Simulation summary

Task: estimate the SCAN0 result for C8H8N2Se2 in No. 15 (at a pressure of 3 GPa).
Answer: calculated bandgap energy 2.20 eV

Task: estimate the DFT-PBEsol result for LaCuSb in P63/mmc.
Answer: enthalpy of formation -0.81 eV per atom

Q: What does hybrid DFT (HSE06) give for silver aluminum sulfide in No. 40?
A: The enthalpy of formation is -0.78 eV per atom.

Task: estimate the DFT (LDA) result for Li2MgY3S6 in No. 12.
Answer: density of states within about 0.4 eV of the Fermi energy 0.234 states/eV per atom

Task: estimate the hybrid DFT (HSE06) result for TiSSe in No. 9 (remark: doubtful: it includes the strain energy of another functional's geometry).
Answer: energy relative to the I212121 ordering -0.006 meV atom⁻¹

Task: estimate the AM05 result for AgBiSb2Te4 in No. 47 (remark: doubtful: it includes the strain energy of another functional's geometry).
Answer: energy relative to the I4/mmm ordering -4.616 meV atom⁻¹

Q: What does r²SCAN+D3(BJ) give for Zr2GeAsTe2 in P-4m2?
A: The density of states within about 0.2 eV of the Fermi energy is 0.303 states/eV per atom.

Q: What does PET-OMAD-S (machine-learned potential) give for Y6WSe12 in R-3?
A: The V/N is 25.4 Å3/atom.